| crystal | space group | system | method | remark | result |
|---|---|---|---|---|---|
| MnFe3Ni | I4mm, no. 107 | (110) surface, 7.9 Å film | WC | - | density of states within about 0.2 eV of the Fermi level 1.396 states/eV per atom; spin polarisation near the Fermi level -19.01 %; largest spin moment on one atom 2.838 μB |
| Ta4Rh | I4/m, no. 87 | (110) surface, 10.1 Å film | DFT (LDA) | - | density of states within about 0.2 eV of the Fermi level 1.320 states/eV per atom |
| Sc2ZrGa2 | - | thin (101)-oriented layer, about 12 Å thick (on the ordered crystal's own axes) | DFT-PBEsol | - | density of states within about 0.2 eV of the Fermi level 1.077 states/eV per atom |
| Ni8ZnSi2 | Immm, no. 71 | (001) surface, 10.6 Å film | DFT-HSE06 | - | density of states within about 0.2 eV of the Fermi level 0.386 states/eV per atom |
| Ru2NiAl2 | I4mm, no. 107 | - | DFT-PBEsol | - | density of states within about 0.2 eV of the Fermi level 1.093 states/eV per atom; shear modulus (Hill average) 99.23 GPa; Young's modulus (Hill average) 258.4 GPa; elastic constant C11 300.1 GPa; elastic constant C12 170.9 GPa; elastic constant C13 178.8 GPa |
| TaNbW4 | P-3m1 | (10-10) surface, 11.7 Å film | SOGGA | doubtful | density of states within about 0.2 eV of the Fermi level 0.694 states/eV per atom |
| Sc4STe5 | C2/m, no. 12 | - | DFT-PBEsol | - | density of states within about 0.2 eV of the Fermi level 0.294 states/eV per atom; shear modulus (Hill average) 25.12 GPa; Young's modulus (Hill average) 62.52 GPa; Poisson's ratio (Hill average) 0.244; longitudinal speed of sound in a polycrystal 3.717 km/s; transverse speed of sound in a polycrystal 2.163 km/s |
| Pt2Ag3 | - | thin (110)-oriented layer, about 9 Å thick ({210} on the underlying cubic axes), with Cu for the outermost Ag | DFT-HSE06 | - | density of states within about 0.2 eV of the Fermi level 0.409 states/eV per atom |
| CaBi | P4/mmm | (110) surface, 10.5 Å film | DFT-PBEsol | doubtful | density of states within about 0.2 eV of the Fermi level 0.293 states/eV per atom |
| MnIr2Al4 | R-3m, no. 166 | (0001) surface, 13.4 Å film | rev-vdW-DF2 | - | density of states within about 0.2 eV of the Fermi level 0.493 states/eV per atom; spin polarisation near the Fermi level -43.11 %; largest spin moment on one atom 3.007 μB |
| PtPd4Cu4 | I4/mmm, no. 139 | - | DFT-HSE06 | - | density of states within about 0.2 eV of the Fermi level 0.337 states/eV per atom |
| Y4SeS2 | R-3m, no. 166 | (10-11) surface, 13.3 Å film | DFT-r2SCAN | - | density of states within about 0.2 eV of the Fermi level 0.632 states/eV per atom |
| Heusler TiCo2Sn | Fm-3m | (110) surface, 8.5 Å film | DFT-PBEsol | - | density of states within about 0.2 eV of the Fermi level 0.777 states/eV per atom; largest spin moment on one atom 0.671 μB |
| MoRuGe | - | (11-20) film, about 8 Å thick (on the ordered crystal's own axes), with Co for the outermost Ru | DFT-HSE06 | - | density of states within about 0.2 eV of the Fermi level 0.311 states/eV per atom |
| Ti5WZn2 | I4/mmm, no. 139 | - | HISS | - | density of states within about 0.2 eV of the Fermi level 0.662 states/eV per atom |
| LaPdAg2In4 | R-3m | (10-10) surface, 5.4 Å film | r2SCAN+SOC | - | density of states within about 0.2 eV of the Fermi level 0.515 states/eV per atom |